DFT results

| Compound | System | Theory | Remark | Result |
|---|---|---|---|---|
| Si(100)-2×1 fully covered by H–Si–Si–NH₂ dimers with the same orientation along the row | reaction N-H* + MoCl5 → N-MoCl4* + HCl, 1.18 nm² cell | optB88-vdW//r2SCAN+rVV10 | r2SCAN+rVV10 missed its lab check on barriers; a higher saddle may lie on the way; includes a rearrangement of the surface; the adsorbed molecule has a nearly broken bond; the saddle covers only part of the step; the saddle may be that of another motion | E_a from the adsorbed state 0.62 eV |
| bare Ru(0001) | reaction C7H18NSi* → CH2* + C6H16NSi* at a full inhibitor layer of (diethylamino)trimethylsilane (bound by SiMe3(NEt2) → SiC7H18N* + ½ H2; 1.9 per nm²), 1.57 nm² cell | rev-vdW-DF2//r2SCAN+rVV10 | r2SCAN+rVV10 missed its lab check on layers' densities and losses | activation energy barrier 0.25 eV |
| Cu2O(100) with 5.6 bridging OH per nm² (a model of copper's native oxide), carrying the product of O-H* + Ru(EtCp)(NC4H4) → O-Ru(EtCp)* + pyrrole | reaction Ru(EtCp)* + H2 → RuH* + EtCpH, 1.43 nm² cell | optB88-vdW//r2SCAN+rVV10 | not checked against measurements; a spin crossing wasn't calculated; the precursor's own reaction is doubtful | E_a from the adsorbed state 1.11 eV; E_TS relative to the separated reactants 0.98 eV; largest local barrier along the path, from an on-path minimum 1.01 eV |
| amorphous HfO2 with 6.7 OH per nm² | reaction SiMe3(NHSiMe3) → SiMe3* + NHSiMe3* (with one of the surface's OH pulled off it and onto the Si, so that the unit has no bond to the surface; SiMe3(NHSiMe3) = hexamethyldisilazane), 1.19 nm² cell | rev-vdW-DF2//r2SCAN+rVV10 | r2SCAN+rVV10 missed its lab check on barriers; one patch of a glass that a learned potential made | E_a from the adsorbed state 1.34 eV; E_TS relative to the separated reactants 0.41 eV |
| bare TiN(100) slab | reaction Mo(CO)6 → Mo(CO)5* + CO* at a full inhibitor layer of 3-hexyne (bound by hexyne → C6H9* + ½ H2; 2.8 per nm²), 1.78 nm² cell | rev-vdW-DF2//r2SCAN+rVV10 | not checked against measurements; from a constrained structure, not a true saddle; its electronic state is in doubt | E_a from the adsorbed state 1.34 eV |
| OH-terminated amorphous SiO₂ (4.1 OH nm⁻²) | reaction C6H6O3P* + H* → C6H6 + HO3P* at a full inhibitor layer of phenylphosphonic acid (bound by PhPO3H2 + OH* → PC6H6O3* + H2O; 3.4 per nm²), 1.45 nm² cell | HSE06-D3(BJ)//r2SCAN+rVV10 | r2SCAN+rVV10 missed its lab check on layers' densities and losses; one patch of a glass that a learned potential made; other bonds change too; the slab has a lower form | activation energy barrier 3.48 eV; largest local barrier along the path, from an on-path minimum 3.53 eV; energy change of reaction, with the products still adsorbed 0.17 eV; energy of reaction to the separated products 0.69 eV; desorption energy of the gaseous by-product 0.52 eV |
| amorphous Si2N2O with 1.7 NH2, 3.4 OH and 3.4 NH per nm² | reaction O-H* + Hf(MeCp)2Me(OMe) → O-Hf(MeCp)2(OMe)* + CH4 (Hf(MeCp)2Me(OMe) = methoxo(methyl)bis(methylcyclopentadienyl)hafnium), 1.18 nm² cell | rev-vdW-DF2//r2SCAN+rVV10 | r2SCAN+rVV10 missed its lab check on barriers; its edge-sharing tetrahedra may be unusually reactive; one patch of a glass that a learned potential made; the slab has a lower form | E_a from the adsorbed state 0.97 eV; E_TS relative to the separated reactants -0.07 eV |
| amorphous MoO3 with 4.1 OH per nm² (a model of molybdenum's native oxide), carrying the product of Ru(dmbd)(CO)3 → Ru(dmbd)(CO)2* + CO | reaction Ru(dmbd)(CO)2* + H2 → Ru(dmbd)(CO)(H2)* + CO, 1.46 nm² cell | r2SCAN+rVV10 | not checked against measurements; from a constrained structure, not a true saddle; its electronic state is in doubt; one patch of a glass that a learned potential made; the precursor's own reaction is doubtful | E_a from the adsorbed state 1.20 eV; E_TS relative to the separated reactants 1.06 eV |
| OH-terminated amorphous Al₂O₃ (7.2 OH nm⁻²) | reaction O-[C4H12NSi]* + MoO2(acac)2 → O-MoO(acac)2(O[C4H12NSi])* (MoO2(acac)2 = bis(acetylacetonato)dioxomolybdenum) at a full inhibitor layer of bis(dimethylamino)dimethylsilane (bound by SiMe2(NMe2)2 + H* → SiC4H12N* + C2H7N; 1.8 per nm²), 1.11 nm² cell | rev-vdW-DF2//r2SCAN+rVV10 | not checked against measurements; crowded by its periodic images; one patch of a glass that a learned potential made; the slab has a lower form | E_a from the adsorbed state 2.59 eV |
| H-terminated Si₀.₅Ge₀.₅(100)-(2×1) (one H per dimer atom) | reaction MoO2Cl2 → MoO2Cl2* (in which the surface's Ge-Si bond parts), 1.22 nm² cell | r2SCAN+rVV10 | this method missed its lab check on barriers; a spin crossing wasn't calculated; one random arrangement of the alloy | E_a from the adsorbed state 0.95 eV; E_TS relative to the separated reactants 0.49 eV |
| amorphous Si3N4 with 4.3 NH2 and 4.3 NH per nm², carrying the product of N-H* + CoCp2 → N-Co(C5H5)* + CpH | reaction Co(C5H5)* + H2 → CoH(C5H5)* + H* (with that H on an atom that held the fragment), 1.16 nm² cell | rev-vdW-DF2//r2SCAN+rVV10 | not checked against measurements; a bond of the adsorbed molecule is much longer than in the gas; includes a rearrangement of the surface; its edge-sharing tetrahedra may be unusually reactive; one patch of a glass that a learned potential made; the precursor's own reaction is doubtful; the reference surface relaxed to a lower form; the slab has a lower form | E_a from the adsorbed state 0.77 eV |
| Mo(110) (clean surface) | reaction CoCp(CO)2 → C7H4CoO2* + H* (by C-H scission; CoCp(CO)2 = dicarbonyl(cyclopentadienyl)cobalt), 1.12 nm² cell | optB88-vdW//r2SCAN+rVV10 | r2SCAN+rVV10 missed its lab check on barriers; a structure isn't fully relaxed; the adsorbed molecule has a nearly broken bond | E_a from the adsorbed state 0.78 eV |
| amorphous TiO2 with 4.1 OH per nm², carrying the product of O-H* + Ru(acac)3 → O-Ru(acac)2* + Hacac | reaction Ru(acac)2* + H2 → RuH(acac)* + Hacac, 1.46 nm² cell | optB88-vdW//r2SCAN+rVV10 | not checked against measurements; one patch of a glass that a learned potential made; the precursor's own reaction is doubtful; the saddle covers only part of the step | E_a from the adsorbed state 1.50 eV; E_TS relative to the separated reactants 1.37 eV |
| bare cubic TaN(100), distorted | reaction Ru(C6H6)(chd) → C12H13Ru* + H* (by C-H scission, on the surface's metal atoms; Ru(C6H6)(chd) = (benzene)(1,3-cyclohexadiene)ruthenium), 1.54 nm² cell | rev-vdW-DF2//r2SCAN+rVV10 | r2SCAN+rVV10 missed its lab check on barriers; a higher saddle may lie on the way; a lower path may exist; a structure isn't fully relaxed; crowded by its periodic images; its electronic state is in doubt; the adsorbed molecule has a nearly broken bond; the ideal slab's distortion is peculiar to this cell | E_a from the adsorbed state 1.61 eV |
| hydroxylated (0001) surface of wurtzite ZnO with 5.6 bridging OH groups per nm² | reaction O-H* + Hf(NEtMe)4 → O-Hf(NEtMe)3* + HNEtMe (Hf(NEtMe)4 = tetrakis(ethylmethylamido)hafnium), 1.08 nm² cell | optB88-vdW//r2SCAN+rVV10 | r2SCAN+rVV10 missed its lab check on barriers; crowded by its periodic images; includes a rearrangement of the surface; other bonds change too; the polar slab has an unscreened field | E_a from the adsorbed state 0.58 eV |
| adsorbate-free (010) face of NiSi (Miller indices referred to the Pnma cell with b shortest) | reaction Hf(NMe2)4 → C8H23HfN4* + H* (by C-H scission; Hf(NMe2)4 = tetrakis(dimethylamido)hafnium), 1.13 nm² cell | optB88-vdW//r2SCAN+rVV10 | r2SCAN+rVV10 missed its lab check on barriers; crowded by its periodic images; the slab has a lower form | E_a from the adsorbed state 1.57 eV; E_TS relative to the separated reactants -1.57 eV |
| W(110) with a (2×1) overlayer of 0.5 ML O in threefold hollow sites | reaction RuCp2 → C10H9Ru* + H* (by C-H scission, with the H going to the surface's O; RuCp2 = bis(cyclopentadienyl)ruthenium), 1.13 nm² cell | rev-vdW-DF2//r2SCAN+rVV10 | r2SCAN+rVV10 missed its lab check on barriers | E_a from the adsorbed state 0.58 eV; E_TS relative to the separated reactants -0.04 eV |
| bare C54-TiSi2(001) | reaction C4H9S* → C4H8 + SH* at a full inhibitor layer of butanethiol (bound by BuSH → C4H9S* + H*; 5.1 per nm²), 1.57 nm² cell | rev-vdW-DF2//r2SCAN+rVV10 | r2SCAN+rVV10 missed its lab check on layers' densities and losses; the slab has a lower form | activation energy barrier 1.62 eV; energy change of reaction, with the products still adsorbed 1.04 eV; energy of reaction to the separated products 1.48 eV; desorption energy of the gaseous by-product 0.44 eV |
| bare Cu(111) | reaction Ru(PhEt)(Et-chd) → C16H21Ru* + H* (by C-H scission; Ru(PhEt)(Et-chd) = (1-ethyl-1,4-cyclohexadiene)(ethylbenzene)ruthenium), 1.48 nm² cell | r2SCAN+rVV10 | this method missed its lab check on barriers; a lower path may exist | E_a from the adsorbed state 1.22 eV; E_TS relative to the separated reactants -0.07 eV |
| amorphous Ta₂O₅ with 4.7 OH/nm² after O-H* + Mo(C₆H₆)₂ → O-Mo(C₆H₆)(C₆H₆·H)* | reaction Mo(C6H6)(C6H6·H)* + H2 → Mo(C6H6·H)(H2)* + C6H6 (with the co-reactant's H-H bond parted), 1.27 nm² cell | r2SCAN+rVV10 | not checked against measurements; a lower path may exist; from a constrained structure, not a true saddle; one patch of a glass that a learned potential made; the slab has a lower form | E_a from the adsorbed state 1.06 eV; E_TS relative to the separated reactants 0.98 eV |
| bare NiAl(110) slab | reaction BuSH → SH* + C4H9* (BuSH = butanethiol), 0.92 nm² cell | RPBE//r2SCAN+rVV10 | r2SCAN+rVV10 missed its lab check on barriers | E_a from the adsorbed state 1.03 eV; E_TS relative to the separated reactants 1.17 eV |
| disordered RuO₂/Ru(0001) with 3.8 OH nm⁻², a stand-in for ruthenium's native oxide | reaction RuCpEt(CO)2 → C9H9O2Ru* + H* (by C-H scission; RuCpEt(CO)2 = dicarbonyl(cyclopentadienyl)(ethyl)ruthenium), 1.57 nm² cell | rev-vdW-DF2//r2SCAN+rVV10 | r2SCAN+rVV10 missed its lab check on barriers; its electronic state is in doubt; one patch of a glass that a learned potential made | E_a from the adsorbed state 0.61 eV; E_TS relative to the separated reactants -0.20 eV |
| 4H-SiC(0001), with one H on each top Si atom | reaction Si-H* + Ru(PhEt)(Et-chd) → Si-Ru(Et-chd)(PhEt·H)* (Ru(PhEt)(Et-chd) = (1-ethyl-1,4-cyclohexadiene)(ethylbenzene)ruthenium), 0.98 nm² cell | HSE06-D3(BJ)//r2SCAN+rVV10 | r2SCAN+rVV10 missed its lab check on barriers; a higher saddle may lie on the way; a lower path may exist; crowded by its periodic images; on the hexagonally stacked one of this polytype's two terraces | E_a from the adsorbed state 2.42 eV |
| Pt(111) (clean surface) | reaction MoCl5 → MoCl4* + Cl* at a full inhibitor layer of pyridine (bound by pyridine → C5H4N* + ½ H2; 4.2 per nm²), 1.67 nm² cell | r2SCAN+rVV10 | not checked against measurements; the adsorbed precursor is ionized, so this holds only at about one per cell | E_a from the adsorbed state 1.00 eV |
| Rh(111) (clean surface) | reaction [C6H5N]H* + Ru(EtCp)2 → [C6H5N]Ru(EtCp)* + EtCpH (Ru(EtCp)2 = bis(ethylcyclopentadienyl)ruthenium) at a full inhibitor layer of aniline (bound by aniline → C6H6N* + ½ H2; 3.0 per nm²), 0.99 nm² cell | rev-vdW-DF2//r2SCAN+rVV10 | not checked against measurements; crowded by its periodic images; its electronic state is in doubt; r2SCAN+rVV10's magnetism here may be an artefact | E_a from the adsorbed state 2.56 eV |
| hydroxylated monoclinic ZrO2(-111), with 4.5 bridging OH per nm², carrying the product of O-H* + MoO2(acac)2 → O-MoO2(acac)* + Hacac | reaction MoO2(acac)* + H2 → (MoO2(acac)·H2)* (with its H-H bond parted), 1.33 nm² cell | r2SCAN+rVV10 | not checked against measurements; a lower path may exist | E_a from the adsorbed state 1.81 eV; E_TS relative to the separated reactants 1.62 eV |
| amorphous WO3 with 4.1 OH per nm² (a model of tungsten's native oxide), carrying the product of O-H* + Ru(dmbd)(CO)3 → O-Ru(CO)3(dmbd·H)* | reaction Ru(CO)3(dmbd·H)* + H2 → Ru(CO)2(dmbd·H)(H2)* + CO, 1.46 nm² cell | HSE06-D3(BJ)//r2SCAN+rVV10 | not checked against measurements; one patch of a glass that a learned potential made; the ligand could probably leave far faster unaided; the saddle may be that of another motion | E_a from the adsorbed state 1.39 eV; E_TS relative to the separated reactants 1.23 eV |